Calculated properties

crystal & space group & method & result \\
\hline
Co4ScZr & F-43m & r2SCAN & unscreened intraband plasma energy 3.50 eV; lowest-energy plasmon 9.73 eV; −ε1/ε2 at 633 nm 0.09; αs (opaque sample) 38 %; T_vis of a 10 nm film 16 %; average interband contribution to Im(ε) in the 800–2500 nm range 47 \\
LaY2Sn & P4/mmm & r2SCAN & unscreened intraband plasma energy 3.53 eV; lowest-energy plasmon 12.71 eV; −ε1/ε2 at 633 nm 0.22; αs (opaque sample) 43 %; T_vis of a 10 nm film 30 %; spectral width of the indefinite-permittivity range 0.00 eV \\
AsC2SbTi4 & P-6m2 & r2SCAN & unscreened intraband plasma energy 3.77 eV; lowest principal unscreened plasma frequency 2.60 eV; lowest-energy plasmon 19.86 eV; −ε1/ε2 at 633 nm 0.07; αs (opaque sample) 44 %; T_vis of a 10 nm film 31 % \\
Zr2Fe3Co & P63/mmc & r2SCAN & unscreened intraband plasma energy 3.03 eV; lowest principal unscreened plasma frequency 2.82 eV; lowest-energy plasmon 9.52 eV; −ε1/ε2 at 633 nm 0.06; αs (opaque sample) 40 %; T_vis of a 10 nm film 17 % \\
VAlB4 & P6/mmm & r2SCAN & unscreened intraband plasma energy 4.21 eV; αs (opaque sample) 44 %; T_vis of a 10 nm film 21 %; average interband contribution to Im(ε) in the 800–2500 nm range 32 \\
Cr3W & P4/mmm & r2SCAN & unscreened intraband plasma energy 3.89 eV; lowest principal unscreened plasma frequency 3.79 eV; lowest-energy plasmon 17.21 eV; αs (opaque sample) 44 %; T_vis of a 10 nm film 12 %; spectral width of the indefinite-permittivity range 0.00 eV \\
InNb10Sn3Ta2 & Pmmm & r2SCAN & unscreened intraband plasma energy 3.12 eV; lowest principal unscreened plasma frequency 3.04 eV; lowest-energy plasmon 19.19 eV; αs (opaque sample) 40 %; T_vis of a 10 nm film 19 %; spectral width of the indefinite-permittivity range 0.00 eV \\
GaLa2Sb & Cmcm & r2SCAN+rVV10 & unscreened intraband plasma energy 2.02 eV; lowest principal unscreened plasma frequency 0.76 eV; lowest-energy plasmon 13.05 eV; αs (opaque sample) 58 %; T_vis of a 10 nm film 32 %; spectral width of the indefinite-permittivity range 0.07 eV \\
Co5TaTi4 & P4/mmm & r2SCAN & unscreened intraband plasma energy 3.89 eV; lowest principal unscreened plasma frequency 3.29 eV; lowest-energy plasmon 16.18 eV; αs (opaque sample) 48 %; T_vis of a 10 nm film 21 %; spectral width of the indefinite-permittivity range 0.00 eV \\
Y6BiSb5 & C2/m & r2SCAN+rVV10 & unscreened intraband plasma energy 2.22 eV; lowest-energy plasmon 14.96 eV; αs (opaque sample) 60 %; T_vis of a 10 nm film 35 %; spectral width of the indefinite-permittivity range 0.00 eV; average interband contribution to Im(ε) in the 800–2500 nm range 8.3 \\
CuGe2Zr2 & C2/m & r2SCAN & unscreened intraband plasma energy 3.22 eV; lowest principal unscreened plasma frequency 2.79 eV; lowest-energy plasmon 17.12 eV; αs (opaque sample) 48 %; T_vis of a 10 nm film 24 %; spectral width of the indefinite-permittivity range 0.00 eV \\
Al2Pd4Sc3 & P-3m1 & r2SCAN & unscreened intraband plasma energy 3.00 eV; lowest principal unscreened plasma frequency 2.47 eV; lowest-energy plasmon 12.88 eV; −ε1/ε2 at 633 nm 0.33; αs (opaque sample) 42 %; T_vis of a 10 nm film 42 % \\
BNi5Sn & P4/mmm & r2SCAN & unscreened intraband plasma energy 3.63 eV; lowest-energy plasmon 16.70 eV; −ε1/ε2 at 633 nm 0.08; αs (opaque sample) 38 %; T_vis of a 10 nm film 19 %; spectral width of the indefinite-permittivity range 0.00 eV \\
SrPt2As2 & P4/nmm & r2SCAN & unscreened intraband plasma energy 4.18 eV; lowest principal unscreened plasma frequency 2.33 eV; −ε1/ε2 at 633 nm 0.49; αs (opaque sample) 43 %; T_vis of a 10 nm film 42 %; average interband contribution to Im(ε) in the 800–2500 nm range 28 \\
Bi3Ca2Sn2 & C2/m & r2SCAN+rVV10 & unscreened intraband plasma energy 2.41 eV; lowest principal unscreened plasma frequency 1.16 eV; lowest-energy plasmon 12.83 eV; αs (opaque sample) 47 %; T_vis of a 10 nm film 19 %; spectral width of the indefinite-permittivity range 0.04 eV \\
AuGa10La2 & I4/mmm & r2SCAN & unscreened intraband plasma energy 4.37 eV; lowest principal unscreened plasma frequency 1.97 eV; lowest-energy plasmon 13.49 eV; −ε1/ε2 at 633 nm 0.12; αs (opaque sample) 35 %; T_vis of a 10 nm film 15 % \\